Relaxed structures from a DFT study of Pt on Bi's site in BiSbTe3 (P2/m)

They can include metastable forms and reference structures, such as a clean host or a free molecule. Learned potentials proposed many of the starting structures, and made any amorphous part.

A periodic cell (Bi9PtSb10Te30, charge +1), relaxed in r2SCAN+rVV10 with forces of up to 0.14 eV/Å left:
50
Lattice="-7.5259 8.6777 0.0044 5.0161 4.3389 10.3884 2.5098 8.6777 -10.3928" pbc="T T T"
Sb 1.295 10.829 -8.422
Bi -2.488 13.032 -8.357
Te -3.619 15.514 -6.947
Te 0.105 8.666 -6.706
Te 0.137 12.992 -6.678
Te -1.197 6.51 -3.766
Te -1.195 10.857 -3.768
Te 2.453 8.675 -3.683
Te 2.48 12.979 -3.701
Te -5.076 13.083 -3.693
Te -1.197 15.167 -3.711
Sb 1.25 6.507 -1.97
Bi -2.486 8.673 -2.044
Sb 1.237 10.794 -1.976
Sb -6.297 10.859 -2.029
Bi -2.475 13.033 -2.044
Bi 4.996 12.963 -2.024
Bi -2.502 17.341 -1.97
Sb 1.262 15.164 -1.917
Te -0.024 4.338 -0.025
Te 0.006 8.69 0.015
Te 3.748 10.863 0.019
Te -0.006 13.003 0.028
Te -3.752 15.18 0.024
Te 3.772 15.177 0.005
Te 0.031 17.334 0.008
Te -7.311 8.686 0.128
Te -3.865 6.707 0.155
Te -3.894 10.646 0.156
Pt -5.026 8.665 1.734
Bi 2.497 4.346 2.005
Sb -1.273 6.484 1.985
Sb -1.277 10.863 1.983
Sb 6.287 10.888 1.969
Sb -1.238 15.205 2.047
Bi 2.474 8.674 2.099
Bi 2.468 13.036 2.082
Te 1.408 1.851 3.437
Te -2.847 8.661 3.388
Te 5.14 8.696 3.717
Te -2.452 13.002 3.703
Te 1.161 6.495 3.8
Te 1.158 10.82 3.804
Te 1.202 15.228 3.813
Te 3.775 6.509 6.609
Te -0.149 8.661 6.697
Te -3.685 10.817 6.667
Te -0.096 13.03 6.699
Bi 2.521 8.649 8.287
Sb -1.268 10.838 8.417

A periodic cell (Bi9PtSb10Te30, charge -1), relaxed in r2SCAN+rVV10 with forces of up to 0.17 eV/Å left:
50
Lattice="-7.5259 8.6777 0.0044 5.0161 4.3389 10.3884 2.5098 8.6777 -10.3928" pbc="T T T"
Sb 1.326 10.839 -8.464
Bi -2.46 13.066 -8.369
Te -3.592 15.536 -6.958
Te 0.124 8.685 -6.731
Te 0.144 12.974 -6.692
Te -1.213 6.517 -3.78
Te 2.424 8.688 -3.7
Te -1.231 10.84 -3.75
Te 2.447 12.974 -3.705
Te -5.086 13.065 -3.674
Te -1.25 15.133 -3.742
Sb 1.242 6.515 -1.984
Bi -2.5 8.671 -2.023
Sb 1.283 10.849 -1.983
Sb -6.281 10.879 -1.952
Bi -2.469 13.002 -2.011
Sb 1.298 15.121 -1.994
Bi -2.487 17.346 -2.026
Bi 5.154 12.992 -1.946
Te -0.03 4.34 -0.061
Te 3.763 6.509 -0.001
Te -7.455 8.669 -0.002
Te 0.008 8.679 0.028
Te 3.74 10.853 -0.013
Te -0.002 13.009 0.005
Te 3.756 15.208 -0.04
Te 0.01 17.33 0.016
Te -3.898 6.753 0.219
Te -3.902 10.61 0.199
Pt -4.903 8.684 1.87
Sb 6.348 10.899 1.927
Bi 2.493 4.322 1.991
Sb -1.215 15.208 2.009
Sb -1.244 6.572 2.057
Bi 2.515 8.673 2.059
Sb -1.239 10.82 2.062
Bi 2.51 13.055 2.051
Te 1.425 1.844 3.439
Te -2.506 8.666 3.624
Te 5.169 8.708 3.683
Te -2.455 12.984 3.698
Te 1.206 6.48 3.808
Te 1.234 10.852 3.784
Te 1.203 15.217 3.788
Te 3.768 6.537 6.598
Te -0.165 8.668 6.643
Te -3.72 10.83 6.615
Te -0.098 13.013 6.721
Bi 2.483 8.65 8.251
Sb -1.27 10.845 8.416

A periodic cell (Bi9PtSb10Te30, atomic moments summing to 0.7 μB), relaxed in r2SCAN+rVV10 with forces of up to 0.15 eV/Å left:
50
Lattice="-7.5259 8.6777 0.0044 5.0161 4.3389 10.3884 2.5098 8.6777 -10.3928" pbc="T T T"
Sb 1.304 10.829 -8.447
Bi -2.476 13.045 -8.355
Te -3.614 15.521 -6.95
Te 0.109 8.674 -6.715
Te 0.138 12.984 -6.681
Te -1.208 6.511 -3.77
Te -1.217 10.848 -3.756
Te 2.431 8.687 -3.691
Te 2.468 12.978 -3.692
Te -5.088 13.075 -3.687
Te -1.232 15.142 -3.719
Sb 1.242 6.511 -1.977
Bi -2.503 8.67 -2.033
Sb 1.257 10.827 -1.979
Sb -6.301 10.867 -1.994
Bi -2.488 13.01 -2.022
Bi 5.089 12.977 -1.964
Sb 1.272 15.132 -1.954
Bi -2.498 17.338 -1.995
Te -0.031 4.333 -0.045
Te 3.761 6.504 0.012
Te 0.001 8.683 0.021
Te 3.742 10.858 0.009
Te -0.009 13.009 0.016
Te 3.753 15.189 -0.013
Te 0.02 17.333 0.015
Te -7.399 8.68 0.061
Te -3.888 6.721 0.181
Te -3.899 10.634 0.171
Pt -4.991 8.67 1.78
Bi 2.487 4.332 1.998
Sb -1.269 6.52 2.018
Sb -1.269 10.837 2.018
Sb 6.311 10.894 1.952
Sb -1.233 15.206 2.029
Bi 2.487 8.67 2.08
Bi 2.482 13.039 2.071
Te 1.405 1.844 3.431
Te -2.698 8.659 3.483
Te 5.149 8.7 3.702
Te -2.463 12.994 3.7
Te 1.174 6.485 3.803
Te 1.183 10.828 3.796
Te 1.195 15.223 3.801
Te 3.765 6.525 6.612
Te -3.705 10.826 6.648
Te -0.162 8.664 6.676
Te -0.107 13.02 6.703
Bi 2.491 8.654 8.279
Sb -1.278 10.841 8.412

A periodic cell (Bi19PtSb20Te60, charge +1), relaxed in r2SCAN+rVV10:
100
Lattice="10.0357 4.3389 -10.3972 -2.5098 13.0166 10.3928 12.5419 4.3389 10.384" pbc="T T T"
Te 11.425 6.168 -6.987
Te 7.612 4.33 -6.718
Te 9.973 4.339 -3.681
Te 6.326 6.478 -3.743
Te 13.872 6.509 -3.739
Te 9.984 8.611 -3.701
Bi 5.044 4.353 -2.06
Sb 8.786 6.493 -1.971
Sb 16.274 6.49 -1.969
Bi 12.546 8.651 -2.007
Sb 8.757 10.831 -1.996
Te 7.499 4.33 0.013
Te 3.763 6.489 0.005
Te 11.271 6.505 0.017
Te 7.524 8.676 -0.001
Te 15.052 8.688 0.014
Te 11.289 10.861 -0.019
Te 18.811 10.854 -0.003
Te 7.514 12.999 -0.048
Te 11.163 15.396 0.139
Te 7.743 17.351 0.134
Te 3.639 1.968 0.15
Pt 10.015 17.354 1.705
Bi 2.506 4.338 2.006
Sb 6.28 6.513 2.011
Sb 13.807 6.503 2.011
Bi 2.489 8.661 2.048
Bi 10.01 8.693 2.041
Bi 17.547 8.675 2.036
Sb 13.805 10.844 2.011
Sb 21.357 10.82 1.951
Sb 6.281 10.856 2.008
Bi 10.03 13.015 1.986
Sb 6.293 15.214 1.953
Sb 13.762 15.192 1.968
Bi 9.991 4.314 2.059
Bi 17.547 13.033 2.057
Te 8.915 15.514 3.397
Te 12.182 17.356 3.362
Te 5.076 4.341 3.688
Te 5.083 8.694 3.702
Te 12.604 8.689 3.696
Te 5.123 13.041 3.699
Te 12.59 13.034 3.674
Te 20.165 12.989 3.705
Te 1.171 6.475 3.778
Te 8.712 6.523 3.766
Te 16.238 6.509 3.757
Te 16.23 10.85 3.761
Te 8.705 10.892 3.765
Te 16.188 15.213 3.773
Te 11.347 6.509 6.638
Te 3.837 10.848 6.623
Te 11.354 10.858 6.636
Te 3.837 15.188 6.628
Te 11.352 15.187 6.644
Te 18.87 15.159 6.616
Te 7.464 4.349 6.721
Te 3.826 6.515 6.66
Te -0.07 8.663 6.699
Te 7.45 8.68 6.711
Te 14.983 8.675 6.699
Te 14.973 13.011 6.702
Te 7.486 13.058 6.685
Te 14.919 17.35 6.683
Bi 10.007 4.344 8.332
Bi 2.537 8.66 8.32
Bi 2.527 13.02 8.329
Bi 17.547 17.339 8.333
Sb 13.776 6.518 8.366
Bi 10.04 8.703 8.363
Sb -1.278 10.836 8.374
Sb 6.273 10.866 8.389
Sb 13.772 10.855 8.402
Bi 10.047 13.027 8.369
Bi 17.558 13.025 8.37
Sb 6.271 15.189 8.402
Sb 13.764 15.177 8.398
Bi 10.043 17.347 8.374
Sb 6.271 6.536 8.458
Te 5.015 8.704 10.386
Te 12.535 8.672 10.384
Te 8.769 10.849 10.398
Te 5.007 13.022 10.384
Te 12.538 13.006 10.405
Te 8.769 15.186 10.404
Te 16.298 15.177 10.39
Te 12.547 17.359 10.404
Te 16.311 19.528 10.376
Sb 3.73 15.184 12.348
Sb 11.296 10.834 12.404
Bi 7.484 13.014 12.438
Sb 11.29 15.176 12.406
Bi 15.055 17.357 12.434
Te 10.087 13.012 14.092
Te 13.729 15.186 14.149
Te 10.088 17.356 14.089
Te 6.15 15.157 14.166
Te 8.828 15.188 17.022
Te 12.469 17.353 17.07

A periodic cell (Bi19PtSb20Te60, charge -1), relaxed in r2SCAN+rVV10:
100
Lattice="10.0357 4.3389 -10.3972 -2.5098 13.0166 10.3928 12.5419 4.3389 10.384" pbc="T T T"
Te 11.418 6.151 -7.011
Te 7.612 4.337 -6.764
Te 13.821 6.512 -3.801
Te 9.955 4.336 -3.692
Te 6.302 6.447 -3.727
Te 9.943 8.619 -3.712
Sb 16.314 6.56 -2.069
Bi 12.526 8.67 -2.064
Bi 5.024 4.325 -2.027
Sb 8.759 6.472 -1.955
Sb 8.763 10.833 -2.029
Te 7.511 4.332 0.004
Te 3.753 6.493 -0.015
Te 11.277 6.522 -0.004
Te 7.516 8.672 0.001
Te 15.033 8.687 -0.028
Te 11.29 10.862 -0.024
Te 7.519 13.001 -0.045
Te 3.617 1.92 0.203
Te 11.145 15.456 0.211
Pt 10.074 17.363 1.805
Sb 21.383 10.804 1.911
Sb 6.331 15.23 1.908
Bi 2.515 4.295 1.998
Bi 10.01 4.333 2.039
Sb 6.279 6.49 1.999
Sb 13.811 6.517 1.983
Bi 2.489 8.664 2.036
Bi 10.011 8.712 2.038
Bi 17.545 8.683 1.984
Sb 6.289 10.867 1.996
Sb 13.808 10.875 1.97
Bi 17.561 13.017 2.007
Bi 10.032 13.059 1.969
Sb 13.794 15.252 2.061
Te 8.918 15.545 3.372
Te 5.055 4.334 3.705
Te 16.245 6.521 3.728
Te 5.077 8.695 3.685
Te 12.613 8.707 3.674
Te 16.236 10.848 3.727
Te 12.591 13.046 3.68
Te 20.184 12.962 3.655
Te 5.137 13.077 3.662
Te 12.57 17.36 3.667
Te 1.167 6.478 3.761
Te 8.703 6.524 3.757
Te 8.702 10.904 3.759
Te 16.268 15.18 3.76
Te 11.365 6.51 6.598
Te 3.767 6.555 6.637
Te 3.825 10.864 6.637
Te 11.352 10.858 6.611
Te 11.346 15.2 6.61
Te 18.874 15.15 6.6
Te 14.957 17.359 6.631
Te 7.395 4.357 6.667
Te -0.076 8.676 6.7
Te 7.442 8.682 6.684
Te 14.987 8.662 6.694
Te 14.978 13.019 6.681
Te 7.47 13.05 6.682
Te 3.824 15.177 6.65
Bi 2.525 8.68 8.336
Bi 10.049 8.676 8.316
Bi 10.045 13.034 8.343
Bi 10.044 17.379 8.336
Bi 17.548 17.362 8.296
Bi 10.148 4.342 8.391
Sb 6.277 6.505 8.403
Sb 13.784 6.496 8.397
Sb 6.263 10.849 8.403
Sb 13.781 10.848 8.379
Sb -1.271 10.854 8.405
Bi 2.512 13.014 8.381
Bi 17.556 13.021 8.359
Sb 6.266 15.188 8.406
Sb 13.778 15.212 8.363
Te 12.536 4.339 10.308
Te 8.745 6.508 10.327
Te 12.537 8.678 10.349
Te 16.274 19.525 10.324
Te 5.014 8.709 10.379
Te 8.776 10.851 10.373
Te 5.015 13.026 10.396
Te 12.542 13.019 10.375
Te 8.777 15.194 10.391
Te 16.299 15.18 10.378
Te 12.538 17.356 10.395
Sb 11.312 10.837 12.392
Bi 7.525 13.013 12.426
Sb 11.319 15.205 12.359
Bi 15.066 17.373 12.395
Sb 3.753 15.112 12.479
Te 10.109 13.009 14.074
Te 13.737 15.202 14.124
Te 10.104 17.369 14.07
Te 6.22 15.191 14.177
Te 8.858 15.169 16.993
Te 12.479 17.348 17.079

A periodic cell (Bi19PtSb20Te60, atomic moments summing to 0.7 μB), relaxed in r2SCAN+rVV10:
100
Lattice="10.0357 4.3389 -10.3972 -2.5098 13.0166 10.3928 12.5419 4.3389 10.384" pbc="T T T"
Te 11.415 6.159 -7.004
Te 7.613 4.328 -6.748
Te 13.849 6.512 -3.778
Te 9.967 4.337 -3.695
Te 6.315 6.458 -3.738
Te 9.969 8.612 -3.715
Bi 5.03 4.331 -2.042
Sb 8.771 6.479 -1.972
Sb 16.3 6.529 -2.035
Bi 12.538 8.657 -2.04
Sb 8.763 10.825 -2.025
Te 7.515 12.996 -0.056
Te 7.509 4.329 -0.002
Te 3.759 6.488 -0.01
Te 11.278 6.509 0.002
Te 7.523 8.674 -0.008
Te 15.048 8.685 -0.017
Te 11.289 10.861 -0.03
Te 3.631 1.943 0.161
Te 11.152 15.418 0.164
Pt 10.046 17.354 1.749
Sb 21.367 10.806 1.921
Sb 6.308 15.216 1.92
Bi 2.509 4.31 1.996
Bi 9.999 4.319 2.041
Sb 6.279 6.499 1.995
Sb 13.81 6.507 1.986
Bi 2.487 8.657 2.034
Bi 10.013 8.699 2.03
Bi 17.547 8.675 2.006
Sb 6.285 10.858 1.994
Sb 13.809 10.858 1.978
Bi 10.032 13.035 1.974
Bi 17.551 13.026 2.021
Sb 13.778 15.213 1.982
Te 8.909 15.523 3.38
Te 12.344 17.355 3.463
Te 5.07 4.334 3.687
Te 16.243 6.511 3.735
Te 5.081 8.688 3.685
Te 12.61 8.695 3.675
Te 16.234 10.85 3.734
Te 12.593 13.038 3.663
Te 20.171 12.971 3.668
Te 5.129 13.055 3.674
Te 1.168 6.471 3.76
Te 8.709 6.52 3.752
Te 8.704 10.894 3.754
Te 16.218 15.199 3.751
Te 3.798 6.529 6.64
Te 11.355 6.5 6.616
Te 3.83 10.851 6.614
Te 11.354 10.855 6.616
Te 18.873 15.15 6.6
Te 3.829 15.179 6.634
Te 11.351 15.192 6.62
Te 14.935 17.351 6.648
Te 7.455 4.347 6.699
Te -0.069 8.665 6.688
Te 7.453 8.675 6.683
Te 14.986 8.665 6.691
Te 14.98 13.012 6.684
Te 7.479 13.051 6.672
Bi 2.531 8.666 8.316
Bi 10.044 8.688 8.334
Bi 2.519 13.01 8.345
Bi 10.046 13.03 8.345
Bi 17.55 17.344 8.308
Bi 10.048 17.362 8.349
Bi 10.115 4.337 8.392
Sb 6.281 6.51 8.412
Sb 13.774 6.5 8.371
Sb -1.276 10.841 8.379
Sb 13.777 10.849 8.382
Sb 6.267 10.851 8.379
Bi 17.559 13.018 8.358
Sb 6.269 15.186 8.392
Sb 13.772 15.191 8.375
Te 16.294 19.518 10.346
Te 8.762 6.508 10.356
Te 5.016 8.7 10.369
Te 12.537 8.67 10.357
Te 8.771 10.847 10.373
Te -2.411 13.009 10.405
Te 5.012 13.02 10.374
Te 12.539 13.008 10.383
Te 8.774 15.187 10.386
Te 16.299 15.175 10.376
Te 12.546 17.354 10.391
Sb 11.302 10.829 12.387
Bi 7.503 13.012 12.42
Sb 3.739 15.15 12.391
Sb 11.303 15.188 12.369
Bi 15.059 17.359 12.41
Te 10.095 13.005 14.069
Te 13.731 15.188 14.128
Te 10.095 17.357 14.069
Te 6.178 15.166 14.16
Te 8.844 15.177 17.007
Te 12.474 17.346 17.064

A periodic cell (Bi9PtSb10Te30, charge +1), relaxed in HSE06:
50
Lattice="-7.5259 8.6777 0.0044 5.0161 4.3389 10.3884 2.5098 8.6777 -10.3928" pbc="T T T"
Sb 1.299 10.835 -8.428
Bi -2.484 13.037 -8.371
Te -3.611 15.541 -7.014
Te 0.115 8.662 -6.744
Te 0.141 12.999 -6.713
Te -1.194 6.504 -3.728
Te -1.187 10.852 -3.722
Te 2.479 12.995 -3.656
Te -1.193 15.147 -3.654
Te 2.433 8.671 -3.644
Te -5.093 13.059 -3.648
Sb 1.253 6.498 -1.967
Bi -2.485 8.669 -2.032
Sb -6.298 10.849 -2.014
Sb 1.241 10.792 -1.97
Bi -2.479 13.028 -2.029
Bi 4.984 12.962 -2.017
Bi -2.509 17.336 -1.959
Sb 1.266 15.173 -1.902
Te -0.025 4.343 -0.02
Te 0.005 8.693 0.011
Te 3.759 10.861 0.012
Te -0.003 13.002 0.025
Te -3.758 15.176 0.022
Te 3.767 15.177 0.006
Te 0.038 17.329 0.001
Te -7.295 8.689 0.146
Te -3.878 6.722 0.168
Te -3.9 10.637 0.171
Pt -5.025 8.671 1.697
Bi 2.495 4.345 1.995
Sb -1.285 6.49 1.977
Sb -1.28 10.867 1.979
Sb 6.291 10.895 1.969
Sb -1.24 15.21 2.041
Bi 2.47 8.677 2.083
Bi 2.468 13.039 2.063
Te -2.871 8.665 3.327
Te 1.41 1.825 3.372
Te 5.145 8.696 3.683
Te -2.45 13.006 3.667
Te 1.151 6.5 3.759
Te 1.152 10.824 3.765
Te 1.196 15.224 3.771
Te 3.783 6.519 6.654
Te -0.129 8.664 6.745
Te -3.672 10.82 6.713
Te -0.1 13.031 6.731
Bi 2.533 8.642 8.309
Sb -1.265 10.832 8.417

A periodic cell (Bi9PtSb10Te30, net moment 1 μB), relaxed in HSE06:
50
Lattice="-7.5259 8.6777 0.0044 5.0161 4.3389 10.3884 2.5098 8.6777 -10.3928" pbc="T T T"
Sb 1.308 10.835 -8.451
Bi -2.477 13.057 -8.373
Te -3.615 15.543 -7.018
Te 0.119 8.671 -6.758
Te 0.133 12.991 -6.72
Te -1.205 6.509 -3.729
Te -1.216 10.844 -3.715
Te -1.23 15.13 -3.667
Te 2.423 8.682 -3.648
Te 2.448 12.993 -3.649
Te -5.103 13.052 -3.64
Sb 1.244 6.503 -1.973
Bi -2.502 8.669 -2.02
Sb 1.257 10.827 -1.98
Sb -6.303 10.86 -1.978
Bi -2.487 13.007 -2.011
Bi -2.502 17.333 -1.976
Bi 5.087 12.977 -1.95
Sb 1.275 15.13 -1.943
Te -0.021 4.331 -0.044
Te 3.759 6.503 0.011
Te -7.426 8.68 0.041
Te -0.001 8.683 0.021
Te 3.743 10.855 0
Te -0.002 13.011 0.01
Te 3.746 15.189 -0.016
Te 0.016 17.33 0.013
Te -3.905 6.745 0.202
Te -3.909 10.616 0.189
Pt -4.996 8.678 1.757
Sb 6.318 10.897 1.941
Bi 2.491 4.327 1.989
Sb -1.27 6.534 2.017
Sb -1.265 10.837 2.022
Sb -1.232 15.211 2.024
Bi 2.484 8.674 2.066
Bi 2.482 13.042 2.052
Te 1.398 1.827 3.369
Te -2.691 8.664 3.442
Te 5.152 8.701 3.666
Te -2.459 12.99 3.668
Te 1.17 6.493 3.764
Te 1.184 10.835 3.762
Te 1.189 15.217 3.76
Te 3.779 6.531 6.655
Te -0.136 8.663 6.722
Te -3.688 10.823 6.695
Te -0.107 13.02 6.738
Bi 2.507 8.647 8.3
Sb -1.271 10.833 8.41

A periodic cell (Bi9PtSb10Te30, charge -1), relaxed in HSE06 with forces of up to 0.13 eV/Å left:
50
Lattice="-7.5259 8.6777 0.0044 5.0161 4.3389 10.3884 2.5098 8.6777 -10.3928" pbc="T T T"
Sb 1.33 10.854 -8.449
Bi -2.447 13.094 -8.413
Te -3.629 15.546 -7.038
Te 0.136 8.694 -6.777
Te 0.128 12.973 -6.732
Te -1.181 6.526 -3.72
Te 2.421 8.688 -3.666
Te -1.266 10.827 -3.721
Te 2.341 12.975 -3.707
Te -1.27 15.129 -3.692
Te -5.105 13.044 -3.622
Sb 1.246 6.524 -1.961
Bi -2.505 8.673 -2.007
Sb 1.261 10.855 -1.999
Bi -2.47 13.008 -2.017
Bi 5.115 12.981 -1.988
Sb 1.289 15.1 -1.976
Bi -2.5 17.345 -1.999
Sb -6.277 10.897 -1.918
Te 0.017 4.331 -0.056
Te 7.454 12.997 -0.106
Te 3.74 15.195 -0.075
Te 0.002 8.667 0.038
Te 3.709 10.856 -0.044
Te 0.016 13.019 -0.015
Te -3.751 15.188 0.009
Te -0.006 17.324 0.024
Te -3.917 10.569 0.239
Te -3.925 6.788 0.252
Pt -5.003 8.685 1.802
Sb 6.353 10.905 1.894
Bi 2.53 4.305 1.98
Bi 2.537 8.677 2.035
Bi 2.507 13.066 2.038
Sb -1.195 15.22 1.998
Sb -1.209 6.619 2.089
Sb -1.223 10.793 2.139
Te 1.394 1.836 3.37
Te 5.177 8.706 3.643
Te -2.353 8.67 3.719
Te -2.443 12.968 3.694
Te 1.194 15.216 3.739
Te 1.231 6.472 3.764
Te 1.272 10.865 3.758
Te -3.689 10.803 6.64
Te 3.806 6.555 6.654
Te -0.086 8.674 6.698
Te -0.095 12.998 6.755
Bi 2.515 8.652 8.296
Sb -1.252 10.839 8.389

A periodic cell (Bi9PtSb10Te30, charge +1), relaxed in DD-RSH-CAM:
50
Lattice="-7.5259 8.6777 0.0044 5.0161 4.3389 10.3884 2.5098 8.6777 -10.3928" pbc="T T T"
Sb 1.299 10.834 -8.421
Bi -2.483 13.037 -8.355
Te -3.608 15.544 -6.985
Te 0.118 8.661 -6.719
Te 0.142 12.996 -6.684
Te -1.197 6.508 -3.759
Te -1.194 10.854 -3.755
Te 2.434 8.673 -3.668
Te 2.478 12.996 -3.682
Te -5.097 13.066 -3.676
Te -1.192 15.152 -3.684
Sb 1.251 6.501 -1.972
Bi -2.49 8.671 -2.043
Sb 1.24 10.797 -1.979
Sb -6.303 10.853 -2.023
Bi -2.485 13.024 -2.042
Bi 4.998 12.966 -2.026
Bi -2.506 17.336 -1.974
Sb 1.264 15.17 -1.913
Te -0.027 4.342 -0.024
Te 0.005 8.692 0.012
Te 3.757 10.863 0.013
Te -0.005 13.002 0.025
Te -3.756 15.176 0.023
Te 3.771 15.178 0.006
Te 0.037 17.331 0.004
Te -7.301 8.689 0.141
Te -3.876 6.716 0.165
Te -3.896 10.64 0.169
Pt -5.024 8.67 1.712
Bi 2.495 4.341 2.007
Sb -1.283 6.489 1.986
Sb -1.279 10.862 1.989
Sb 6.292 10.892 1.973
Sb -1.239 15.205 2.047
Bi 2.473 8.675 2.097
Bi 2.473 13.037 2.077
Te 1.414 1.824 3.403
Te -2.871 8.661 3.352
Te 5.146 8.694 3.708
Te -2.449 13 3.693
Te 1.153 6.495 3.793
Te 1.158 10.821 3.798
Te 1.199 15.222 3.804
Te 3.778 6.519 6.619
Te -0.137 8.664 6.716
Te -3.67 10.818 6.684
Te -0.103 13.034 6.705
Bi 2.524 8.649 8.294
Sb -1.264 10.836 8.415

A periodic cell (Bi9PtSb10Te30, net moment 1 μB), relaxed in DD-RSH-CAM:
50
Lattice="-7.5259 8.6777 0.0044 5.0161 4.3389 10.3884 2.5098 8.6777 -10.3928" pbc="T T T"
Sb 1.309 10.834 -8.445
Bi -2.478 13.056 -8.357
Te -3.611 15.545 -6.99
Te 0.122 8.669 -6.733
Te 0.136 12.987 -6.692
Te -1.209 6.512 -3.761
Te 2.423 8.685 -3.673
Te -1.22 10.845 -3.746
Te 2.451 12.993 -3.677
Te -5.105 13.06 -3.669
Te -1.229 15.132 -3.695
Sb 1.242 6.506 -1.979
Bi -2.507 8.67 -2.031
Sb 1.254 10.828 -1.987
Sb -6.306 10.863 -1.989
Bi -2.496 13.002 -2.021
Bi 5.084 12.98 -1.966
Sb 1.271 15.134 -1.953
Bi -2.501 17.334 -1.991
Te -0.024 4.333 -0.046
Te 3.761 6.502 0.011
Te -7.424 8.679 0.04
Te -0.002 8.683 0.021
Te 3.743 10.856 0.002
Te -0.004 13.009 0.011
Te 3.751 15.192 -0.014
Te 0.018 17.33 0.014
Te -3.903 6.74 0.201
Te -3.903 10.621 0.189
Pt -4.992 8.676 1.772
Sb 6.319 10.893 1.947
Bi 2.491 4.325 2.001
Sb -1.27 6.531 2.025
Sb -1.265 10.834 2.029
Sb -1.232 15.206 2.03
Bi 2.487 8.673 2.08
Bi 2.485 13.041 2.065
Te 1.404 1.824 3.398
Te -2.688 8.662 3.47
Te 5.153 8.699 3.692
Te -2.458 12.987 3.694
Te 1.173 6.488 3.798
Te 1.19 10.833 3.794
Te 1.193 15.215 3.793
Te 3.775 6.531 6.622
Te -0.145 8.663 6.691
Te -3.69 10.824 6.664
Te -0.109 13.023 6.711
Bi 2.498 8.653 8.287
Sb -1.271 10.837 8.407

A periodic cell (Bi9PtSb10Te30, charge -1), relaxed in DD-RSH-CAM with forces of up to 0.11 eV/Å left:
50
Lattice="-7.5259 8.6777 0.0044 5.0161 4.3389 10.3884 2.5098 8.6777 -10.3928" pbc="T T T"
Sb 1.335 10.845 -8.454
Bi -2.454 13.077 -8.384
Te -3.599 15.546 -7.011
Te 0.14 8.689 -6.75
Te 0.14 12.972 -6.704
Te -1.198 6.524 -3.758
Te 2.419 8.691 -3.688
Te -1.25 10.835 -3.747
Te 2.37 12.981 -3.726
Te -5.1 13.056 -3.657
Te -1.262 15.123 -3.715
Sb 1.241 6.517 -1.979
Bi -2.505 8.671 -2.018
Sb 1.261 10.854 -1.995
Bi -2.477 12.995 -2.011
Bi 5.108 12.988 -1.99
Sb 1.283 15.115 -1.993
Bi -2.495 17.344 -2.014
Sb -6.29 10.885 -1.946
Te 0.001 4.335 -0.058
Te 3.748 15.204 -0.056
Te 0.007 8.674 0.035
Te 3.723 10.855 -0.028
Te 0.009 13.015 -0.003
Te -3.753 15.188 0.006
Te 0.008 17.33 0.019
Te -3.915 6.777 0.25
Te -3.901 10.586 0.227
Pt -4.962 8.691 1.83
Sb 6.357 10.905 1.914
Bi 2.513 4.31 1.991
Bi 2.51 13.06 2.049
Sb -1.204 15.206 2.008
Sb -1.224 6.599 2.091
Bi 2.527 8.677 2.059
Sb -1.228 10.798 2.11
Te 1.417 1.834 3.404
Te -2.392 8.669 3.712
Te 5.183 8.708 3.668
Te -2.446 12.973 3.705
Te 1.227 6.473 3.804
Te 1.266 10.862 3.787
Te 1.199 15.214 3.773
Te 3.79 6.554 6.618
Te -3.699 10.813 6.619
Te -0.118 8.669 6.659
Te -0.102 13.012 6.725
Bi 2.498 8.655 8.283
Sb -1.262 10.842 8.397
Te 4.973 4.325 10.293
